Simulation summary

| Formula | Symmetry | Case | Functional | Remark | Result |
|---|---|---|---|---|---|
| surface decomposition of CH<sub>3</sub>CHCHC(CH<sub>3</sub>)O* to CH<sub>3</sub>CCHC(CH<sub>3</sub>)O* + H* on the Si termination of CoSi<sub>2</sub>(111) | - | - | optB88-vdW//rev-vdW-DF2 | the same calculation in rev-vdW-DF2 missed its lab check | E<sub>TS</sub> − E<sub>IS</sub>, with the adsorbed reactant as initial state 0.54 eV; transition-state energy relative to the gas-phase reactant -1.06 eV |
| monoclinic ZrO<sub>2</sub> | - | Cr<sub>Zr</sub>, net spin 3 μB at charge -1 and 4 μB at charge -2 | HSE | the host also self-traps holes; such energies were too low in their lab check | vertical emission energy for radiative capture of a hole by the defect in charge state -2 2.26 eV |
| HfO<sub>2</sub>(-111) (monoclinic, clean surface) | - | Hf atom (bonded to 3 N and 5 C, and to 2 O of the surface) of intact adsorbed HfCp(NMe2)3, coverage 0.76 per nm² | PBEsol ΔSCF on r²SCAN+rVV10 geometries | its lab check passed, but had no case like this; its calibration, in a metal, may not carry over; less sure for a transition metal in a compound | Hf 4f7/2 BE (vs. E<sub>vac</sub> of the adsorbate-free surface, one-point calibration to experiment) 20.85 eV |
| 3R-MoS<sub>2</sub> | - | H<sub>i</sub> | r²SCAN+rVV10 with HSE06 band edges | a lower state may be missing; a charge may not be stable; not checked against measurements | zero-phonon line energy E<sub>ZPL</sub> for capture of a hole by the defect with charge 0 0.95 eV; d<sub>FC</sub> (hole capture, initial charge state 0) 0.55 eV |
| gas-phase reaction Al(iPr-amd)(CH3)2 → Al(CH3CH(CH2)NC(CH3)NCH(CH3)CH3)(CH3) + CH4 | - | iPr-amd: N,N'-diisopropylacetamidinate | optB88-vdW//PBE0-D3(BJ) | the same calculation in ωB97M-V missed its lab check on main-group barriers | ΔH‡ at 298 K for one step 262.9 kJ/mol |
| CNHC* → CNC* + H* on Ni(111) | - | - | RPBE//rev-vdW-DF2 | - | E<sub>TS</sub> − E<sub>IS</sub>, with the adsorbed reactant as initial state 1.32 eV |
| w-AlN | - | nearest-neighbor C<sub>N</sub>–v<sub>N</sub> pair, charge 0, atom: N with 4 Al at 1.88 to 1.91 Å, 3.1 Å from the defect | HSE06 ΔSCF on r²SCAN geometries | such values missed their lab check | N 1s core-level shift (CLS) referenced to the ideal bulk crystal 0.13 eV |
| the gas-phase dissociation ZnMe(vinyl) → ZnMe + C2H3 | - | - | B2GP-PLYP-D3(BJ)//ωB97X-D3(BJ) | not checked against measurements | 0 K bond dissociation energy 3.46 eV |
| H/Cu(111) at a coverage of 18.2 atoms/nm² | - | recoil ejection of H from the surface, kick along the outward normal to the H atom, which has 3 H-Cu bonds to the surface and is outermost, 0.66 nm² cell at 0 K | r²SCAN | - | mean length of its H-Cu bonds to the surface (before the kick) 1.69 Å; Bader charge on the kicked H atom before the kick -0.23 e; mean partial charge from Bader analysis on the copper attached to it before momentum transfer 0.25 e |
| amorphous InGaZnO4 of low density (5.24 g/cm³) | - | O atom (bonded to 1 In, 1 Ga and 2 Zn; to 2 In and 2 Zn without the defect; 2.26 Å from the defect) at an O vacancy (charge +2; the missing O was bonded to 2 Ga and 1 Zn; nearest metals Zn at 2.3 Å, Ga at 2.5 Å, Ga at 2.7 Å, In at 3.3 Å and Ga at 3.8 Å) | r²SCAN | such values missed their lab check; a learned potential made the glass; includes a lasting rearrangement of the glass | ¹⁷O quadrupole coupling C_Q (eQV_zz/h) 2.18 MHz; η (EFG) 0.52 |
| diamond cubic Si | Fd-3m | Ge on Si's site next to Zn on Si's site, charge -1, spin 1/2, about Cs symmetry, nucleus: Si with 4 Si at 2.35 to 2.36 Å, 5.95 Å from the atom with the most spin, mean of 2 alike | HSE | sensitive to the k-mesh; the isotropic part lacks core polarization | ²⁹Si A-tensor principal component of least magnitude -8.86 MHz; ²⁹Si A-tensor principal component of second-largest magnitude -9.30 MHz; ²⁹Si HF tensor principal value A<sub>ii</sub> (largest in magnitude) -21.0 MHz |
| single gas-phase pair of neutral Ca and Hg atoms | - | lowest electronic state found | scalar-relativistic r²SCAN | - | energy gap between the two lowest electronic configurations found at 0.3 Å 0.96 eV; energy gap between the two lowest electronic configurations found at 0.45 Å 0.23 eV; energy gap between the two lowest electronic configurations found at 0.5 Å 0.54 eV; energy gap between the two lowest electronic configurations found at 0.6 Å 0.53 eV; energy gap between the two lowest electronic configurations found at 1.4 Å 0.75 eV; energy gap between the two lowest electronic configurations found at 1.5 Å 0.44 eV |
| gaseous SnH3(OMe) | - | name: trihydrido(methoxo)tin | CCSD(T)//ωB97X-D3(BJ) | not checked against measurements; the ion is at best metastable | EA_adiab -0.04 eV; VDE (anion) 1.49 eV |
| Y<sub>3</sub>Ru | Pnma, No. 62 | r2SCAN structure, axes c < a < b | r²SCAN + Boltzmann transport with a constant mean free path | this method missed its lab check; the bands' parts of the mean Hall coefficient nearly cancel, so unequal scattering could change even its sign | weak-field ordinary Hall coefficient at 295 K with the magnetic field along the a axis -2.73 ×10⁻¹⁰ m³/C; 295 K ordinary Hall coeff. (low field, B along b, − for electrons, + for holes) -8.79 ×10⁻¹⁰ m³/C; low-field ordinary Hall coeff. (295 K, B ∥ c, n-type negative) 4.43 ×10⁻¹⁰ m³/C; directional mean of the ordinary Hall coefficient for ω<sub>cτ</sub> ≪ 1 at 295 K (R<sub>H</sub> < 0 for electrons) -2.36 ×10⁻¹⁰ m³/C |
| a-TiO<sub>2</sub> (4.1 OH/nm²) | - | reaction Ru(tmm)(CO)3 → Ru(tmm)(CO)2* + CO (Ru(tmm)(CO)3 = tricarbonyl(trimethylenemethane)ruthenium) at a full inhibitor layer of pyridine (bound by pyridine + H* → C5H6N*; 1.4 per nm²), 1.46 nm² cell, gas at 10 Pa | transition-state theory on rev-vdW-DF2//r²SCAN+rVV10 | not checked against measurements; an unconfirmed saddle; one patch of a glass that a learned potential made; the reference layer relaxed to a lower form; with estimated vibrations | Arrhenius activation energy at 250 °C, relative to the adsorbed state 1.69 eV; log10(k/s⁻¹) from the adsorbed state at 250 °C -3.6; log10 k<sub>r</sub> (reverse reaction, k<sub>r</sub> in s⁻¹) at 250 °C 7.3; log10 of the reactive sticking probability at 250 °C -16.4 |
| W<sub>2</sub>N | I4<sub>1</sub>/amd, No. 141 | randomly placed Al atoms on W sites, 12.0 per 100 lattice sites, or 18% of the W sites | GGA-PBEsol | - | typical Al–Al NN distance 2.82 angstrom; typical separation of Al from its nearest N neighbour 1.99 angstrom; typical separation of Al from its nearest W neighbour 2.69 angstrom; typical N–N NN distance 2.81 angstrom; typical separation of N from its nearest W neighbour 2.09 angstrom; typical W–W NN distance 2.68 angstrom |
| single gas-phase pair of neutral Fe and Ag atoms | - | lowest electronic state found, spin-unrestricted | scalar-relativistic r²SCAN | - | expectation value of S² at a separation of 0.3 Å 1.07; expectation value of S² at a separation of 0.35 Å 0.76; expectation value of S² at a separation of 0.4 Å 0.76; expectation value of S² at a separation of 0.45 Å 0.77; expectation value of S² at a separation of 0.5 Å 3.76; expectation value of S² at a separation of 0.6 Å 3.76 |
| electron ionization of gaseous Al(SH)<sub>2</sub> with neutral loss of Al(SH) to leave SH⁺ and 2 free electrons | - | - | r²SCAN-D4//ωB97X-D3(BJ) | not checked against measurements | reaction threshold energy from thermochemistry at 0 K 12.94 eV |
| lone Ti adatom on free-standing Cairo-pentagonal monolayer PdSe<sub>2</sub> | - | - | HSE | such sites, shapes and spins missed their lab check | Ti–Se bond length to the nearest neighbor (q = -1) 2.32 angstrom; q<sub>Bader</sub>(Ti), charge state -1 1.55 e; total spin magnetization for charge state -2 0.0 μB; Ti–Se bond length to the nearest neighbor (q = -2) 2.34 angstrom; q<sub>Bader</sub>(Ti), charge state -2 1.65 e |
| O/Ru(0001) at a coverage of 4.0 atoms/nm² | - | recoil ejection of O from the surface, kick along the outward normal to the O atom, which has 3 O-Ru bonds to the surface and is outermost, 0.76 nm² cell at 0 K, one trajectory after a recoil of 6.472 eV | r²SCAN molecular dynamics | - | magnetisation integrated within the O's atomic spheres at t = 6.33 fs 0.00 μB; magnetisation integrated within the O's atomic spheres at t = 14.24 fs 0.00 μB; magnetisation integrated within the O's atomic spheres at t = 25.95 fs 1.17 μB; magnetisation integrated within the O's atomic spheres at t = 40.03 fs 1.39 μB; magnetisation integrated within the O's atomic spheres at t = 64.03 fs 1.43 μB |
| amorphous Si<sub>3</sub>N<sub>4</sub> with 4.3×10¹⁴ cm⁻² NH<sub>2</sub> and 4.3×10¹⁴ cm⁻² NH | - | reaction N-H* + HfCl4 → N-HfCl3* + HCl at a full inhibitor layer of butyltrihydroxysilane (bound by Si(nBu)(OH)3 + NH2* → SiC4H11O3* + NH3; 3.4 per nm²), 1.16 nm² cell, gas at 10 Pa | transition-state theory on ωB97M-V//r²SCAN+rVV10 | not checked against measurements; an unconfirmed saddle; its edge-sharing tetrahedra may be unusually reactive; one patch of a glass that a learned potential made; the separated products may be too high; the slab has a lower form; with estimated vibrations | log10 of net reaction events per site per second at 150 °C, disregarding competing reactions -15.5; log10 of net reaction events per site per second at 250 °C, disregarding competing reactions -11.6; log10 of net reaction events per site per second at 350 °C, disregarding competing reactions -10.0 |
| ZrRhP | Pnma | r2SCAN structure, axes b < a < c | HSE06 + Boltzmann transport with a constant relaxation time | the same calculation in r2SCAN missed its lab check on Hall coefficients for a constant mean free path; its Fermi surface is small, so slight doping could change this greatly; this method found a gap on its coarse mesh, which may be false; the mean Hall coefficient's sign depends on the scattering that is assumed | weak-field ordinary Hall coefficient at 295 K with the magnetic field along the a axis -91.3 ×10⁻¹⁰ m³/C; 295 K ordinary Hall coeff. (low field, B along b, − for electrons, + for holes) -114 ×10⁻¹⁰ m³/C; low-field ordinary Hall coeff. (295 K, B ∥ c, n-type negative) 125 ×10⁻¹⁰ m³/C; directional mean of the ordinary Hall coefficient for ω<sub>cτ</sub> ≪ 1 at 295 K (R<sub>H</sub> < 0 for electrons) -26.6 ×10⁻¹⁰ m³/C |
| reaction [Si(OH)<sub>4</sub>] + C<sub>2</sub>H<sub>4</sub>O<sub>2</sub> ⇌ [Si(C<sub>2</sub>H<sub>3</sub>O<sub>2</sub>)(OH)<sub>3</sub>] + H<sub>2</sub>O in aqueous solution | - | ligand, in any protonation state: acetate | DLPNO-CCSD(T)/CBS//B3LYP-D4 plus ωB97M-V/SMD solvation with no outer waters | not checked against measurements, and ωB97M-V/SMD's mean absolute error on binding constants is 8.1 log units | log10 equilibrium constant (25 °C) -3.3 |
| ruthenium incorporated substitutionally at one lattice site 1.9 Å into ferromagnetic cobalt from its (0001) surface | - | - | rev-vdW-DF2 | - | vertical position of Ru above the clean surface's outermost atoms -1.91 angstrom; displacement Δr of Ru from its nominal lattice site 0.03 angstrom; closest ruthenium–cobalt contact distance 2.47 angstrom; Bader charge on Ru -0.19 e; change in the slab's magnetic moment -1.5 μB; maximal displacement magnitude among host atoms 0.09 angstrom |